Simulation summary

Q: What does optB86b-vdW give for Ti₄InN₂S [P-6m2]?
A: The N(E) within ~0.4 eV of E_F is 0.507 states/eV per atom.

Task: estimate the HSE result for the Ag₂HgSiSeTe₃ (010) surface [Cm] (4.4 Å thick film).
Answer: ionisation energy 5.59 eV